Si: the Si(001) surface with 6 F added, structure f66d45
functional: DFT-r2SCAN
energy referenced to the starting point: -3.35 eV